crystal	symmetry	case	functional	remark	result
otherwise H-passivated Si(110) surface	-	reaction Ge2H6(g) → GeH3* + GeH3* (dissociative adsorption) at two bonded surface atoms (bare Ge and bare Ge), 1.25 nm² simulation cell	transition-state theory on HSE06-D3(BJ)//r2SCAN+rVV10 with a CCSD(T) cluster correction	r2SCAN+rVV10 missed its lab check on barriers	log10 of the rate in s⁻¹ per unoccupied site for gas-phase reactant at 1 Torr crossing the barrier at 400 °C -1.4; log10 of the rate in s⁻¹ per unoccupied site for gas-phase reactant at 1 Torr crossing the barrier at 600 °C -0.7; log10 of the rate in s⁻¹ per unoccupied site for gas-phase reactant at 1 Torr crossing the barrier at 800 °C -0.2; log10 of the rate in s⁻¹ per unoccupied site for gas-phase reactant at 1 Torr crossing the barrier at 1000 °C 0.2; log10 of the surface reaction rate constant in s⁻¹, starting from the adsorbed state, at 400 °C 6.3; log10 of the surface reaction rate constant in s⁻¹, starting from the adsorbed state, at 600 °C 7.7
defect complex of an O vacancy and 2 N substituted for 2 adjoining O in the vicinity of the a-SiO2–a-InGaZnO4 interface (structural model 2)	-	d_int = 0.5 Å (in a-InGaZnO4, from interface #2)	TASK	one site in one model; a metastable level in HSE06; the glass itself may hold the carrier; includes a wider rearrangement of the stack; the same calculation in HSE06 missed its lab check	E(+1/0) − E_V, with E_V of amorphous InGaZnO4 0.43 eV
SnCl2Br⁻ + Br dissociation channel of electron attachment to an isolated SnCl2Br2 molecule	-	-	r2SCAN-D4//ωB97X-D3(BJ)	not checked against measurements	thermochemical threshold at 0 K -1.01 eV
non-crystalline InGaZnO4 formed by cooling at 3 kelvin per picosecond	-	In atom (bonded to 6 O at 2.14 to 2.27 Å), defect-free, melt-quenched sample 5	HSE06 on r2SCAN geometries	such values missed their lab check, which had only other elements; a learned potential made the glass	indium-115 quadrupolar coupling C_Q 183 MHz
gas-phase reaction Sc(NiPr2)3 → ScH(NiPr2)2 + iPrN=CMe2	-	-	PBE0-D3(BJ)	-	transition-state imaginary wavenumber (magnitude) 142 cm⁻¹; length of the C-H bond being cleaved at the first-order saddle point 2.153 Å; length of the Sc-N bond being cleaved at the first-order saddle point 2.275 Å; r‡(Sc···H), forming 1.914 Å
intermediate in the aqueous cleavage of the Si-O bond of Si(CH3)(OH)2-OSiH3 (a cluster model of a low-k organosilicate) by water (helped by H2PO4⁻)	-	3 further explicit waters, etchant at 1 mol/L, associative path; at this point: adduct	ωB97M-V/SMD//B3LYP-D4	-	Wiberg bond order between the central Si and the leaving O 0.46; q_IAO(central Si) 1.77 e; IAO atomic charge on the departing O atom -0.99 e
interstitial O2 molecule in 2:3:1 amorphous In-Ga-Zn oxide (ratio In:Ga:Zn)	-	site next to a void, relaxing at q = 0 to triplet O2 with one O–Zn bond of 2.21 Å and no metal bond on the other O	HISS	a learned potential made the glass; not checked against measurements, and a related check on crystals missed; one site in one model	(0/2-) thermodynamic transition level below the conduction band edge 1.34 eV; (0/1-) thermodynamic transition level below the conduction band edge 1.71 eV; (1-/2-) thermodynamic transition level below the conduction band edge 0.98 eV
amorphous Al2O3 film surface with an areal OH density of 7.2/nm²	-	reaction [C6H13S]* + Mo(CO)6 → [C6H13S]Mo(CO)5* + CO at a full inhibitor layer of hexanethiol (bound by HexSH + OH* → C6H13S* + H2O; 4.5 per nm²), 1.11 nm² surface unit cell, gas-phase pressure of 10 Pa	transition-state theory on ωB97M-V//r2SCAN+rVV10	not checked against measurements; from a constrained structure, not a true saddle; one patch of a glass that a learned potential made; the slab has a lower form; with estimated vibrations	lg(r_net / s⁻¹) per site, competing pathways excluded, T = 150 °C -32.7; lg(r_net / s⁻¹) per site, competing pathways excluded, T = 250 °C -26.5; lg(r_net / s⁻¹) per site, competing pathways excluded, T = 350 °C -22.3
reaction NbF2Cl(g) → NbF2(g) + Cl(g)	-	-	PBE0-D3(BJ)//ωB97X-D3(BJ)	not checked against measurements	dissociation energy at 0 K 4.36 eV
AlCl3 adsorbed on fluorinated MgO(111), with 13.1 bridging F per nm²	-	intact molecule, surface coverage 1.09 nm^-2	r2SCAN+rVV10	not checked against measurements	binding energy relative to ½ Al2Cl6 (negative = more stable than ½ Al2Cl6) 0.10 eV
zinc-blende InP	-	Re at the In position, N_defect = 1E+20 cm-3, zero defect charge	PBEsol (partly with r2SCAN force constants) + T-matrix and Boltzmann transport	the same calculation in r2SCAN missed its lab check; from a small supercell, whose images affect the defect strongly	k_L (T = 300 K, boundary scattering length 20 nm) 3.64 W/(m·K); k_L (T = 300 K, boundary scattering length 100 nm) 7.97 W/(m·K); k_L (T = 300 K, boundary scattering length 1000 nm) 16.5 W/(m·K)
Cu(111) (clean surface)	-	MoO2Cl2 adsorbed on a full inhibitor layer of butanethiol (bound by BuSH → C4H9S* + ½ H2; 6.1 per nm²), 1.48 nm² periodic slab model	transition-state theory on optB88-vdW//r2SCAN+rVV10	not checked against measurements; with estimated vibrations	lg(k_des/s⁻¹), molecular desorption, T = 250 °C 11.6; lg(k_des/s⁻¹), molecular desorption, T = 400 °C 12.7
the aqueous reaction H2O + Ge(OH)(GeH3)3 → GeH4 + Ge(OH)2(GeH3)2	-	undissociated molecules at 1 mol/L in pure water, no explicit solvent	r2SCAN-D4/SMD//B3LYP-D4	checked against only a few measurements	free-energy change ΔG from reactants to products at 25 °C -11.3 kJ/mol
free-standing 2H-MoTe2 monolayer with Pt at the Te site	-	-	dielectric-dependent range-separated hybrid r2SCAN	the defect holds the carrier little better than the perfect sheet does; such values missed their lab check	(1-/2-) thermodynamic transition level above the valence band edge 2.09 eV; (1-/2-) thermodynamic transition level below the conduction band edge -0.19 eV; defect level ε(-1/-2) with respect to the vacuum level -3.31 eV
α-quartz SiO2	P3_221	P at the Si position next to N at the O position, charge 0, C1 symmetry, local vibrational mode: the 3rd highest of 3, in a phonon gap	PBEsol at r2SCAN's lattice	its lab check passed, but had no case like this	harmonic vibrational frequency 984 cm⁻¹
Ni	Fm-3m	bound vacancy–helium pair, FM state, He 12-fold coordinated to Ni	PBEsol on rescaled RPBE geometries	not checked against measurements	ZPE-uncorrected E_bind(He_i–vacancy) with attraction taken as positive 2.72 eV; He–vacancy binding energy (relative to interstitial He, positive for attraction, including RPBE zero-point energy) 2.72 eV
gas-phase dissociative ionization e⁻ + Ir(acac)(CO)2 → Ir(CO)2⁺ + acac + 2 e⁻	-	acac: acetylacetonato	PBE0-D3(BJ)//ωB97X-D3(BJ)	not checked against measurements; a ground state's spin is unsure	thermochemical threshold at 0 K 12.97 eV
bare TiN(100) surface versus an amorphous SiO2 surface with 4.1 OH per nm²	-	initial uptake of bis(cyclopentadienyl)dihydridomolybdenum after the inhibitor aniline (100 Pa; a layer with a one-molecule gap in each cell wherever it stays), p_precursor = 10 Pa	transition-state theory on optB88-vdW//r2SCAN+rVV10 (no better than guessing on published processes)	r2SCAN+rVV10 missed its lab check on sticking probabilities; first steps on ideal surfaces, not a film's selectivity; one patch of a glass that a learned potential made; the limits are for a further step that takes 1 s or no time; the slab has a lower form; this approach missed its lab check on selectivity; uptake on SiO2 may be too high; uptake on TiN(100) is rough	lower bound on log10 of the TiN(100):SiO2 uptake-rate ratio at 150 °C -39.3; lower bound on log10 of the TiN(100):SiO2 uptake-rate ratio at 250 °C -31.5; upper limit of the common logarithm of the ratio of the uptake rate on the (100) surface of TiN to that on SiO2 at 150 °C -36.3; upper limit of the common logarithm of the ratio of the uptake rate on the (100) surface of TiN to that on SiO2 at 250 °C -29.5
tin-doped HfO2, monoclinic P21/c polymorph, 6.25% cation-site doping	-	fully relaxed, single Hf30Sn2O64 SQS	r2SCAN meta-GGA	-	average clamped static dielectric constant 17.6; ε_min^S (static, smallest principal value) 14.5; middle eigenvalue of the static dielectric tensor at fixed strain 18.2; largest principal static ε_r at constant strain 20.1
amorphous Ga-Zn-O with Ga:Zn = 1:1	-	O atom (bonded to 2 Ga and 1 Zn; 2.96 Å from the defect) (the higher in shift of 2 such) at an O vacancy holding one H (charge +1; as H on metal; the missing O was bonded to 1 Ga and 3 Zn; nearest metals Zn at 1.7 Å, Zn at 1.8 Å, Zn at 2.6 Å, Ga at 3.2 Å and Ga at 3.2 Å)	r2SCAN meta-GGA	not checked against measurements; a learned potential made the glass; includes a lasting rearrangement of the glass; without the cell's charged background, about 0.2 eV higher per unit of positive charge; with the core hole its sign may differ	initial-state O 1s binding energy relative to the average for oxygen in the defect-free film 0.34 eV; initial-state oxygen 1s core-electron binding energy minus that of the same atom without the defect 0.19 eV
clean monoclinic HfO2(001) surface	-	surface Hf atom (bonded to 4 O, and to Cl of the adsorbate; 0.9 Å below the adsorbate-free surface's top heavy atom) beside reacted SiMe3Cl (split into C3H9Si (on O) and Cl (on Hf)), areal coverage of 0.95 per square nanometer	HSE06 ΔSCF on r2SCAN+rVV10 geometries	its lab check passed, but had no case like this; the surface is metastable, as it has a lower form; other products may be lower; less sure for a transition metal in a compound	ΔE_B(Hf 4f7/2) relative to the substrate line 0.01 eV
antipolar o-ZrO2 (Pbca) with 6.25% Fe cation substitution compensated by 1.56% vacancies on the O sublattice	-	fully relaxed, single Zr30Fe2O63 SQS	DFT (PBEsol)	not checked against measurements	ΔE relative to the polar Pca2_1 phase -3.8 meV per formula unit
gas-phase dissociative ionization e⁻ + MoCpF → MoF⁺ + Cp + 2 e⁻	-	-	r2SCAN-D4//ωB97X-D3(BJ)	not checked against measurements	thermochemical threshold at 0 K 12.01 eV
CrB-type ZrSi	-	-	r2SCAN+SOC + Boltzmann transport	the same calculation in r2SCAN missed its lab check	phonon-limited electrical resistivity along a at 373 K 19.7 uOhm cm; electron-phonon resistivity at 373 K along [010] 19.0 uOhm cm; electron-phonon resistivity at 373 K along [001] 14.9 uOhm cm; average electrical resistivity over crystal directions at 373 K, phonon scattering only 17.6 uOhm cm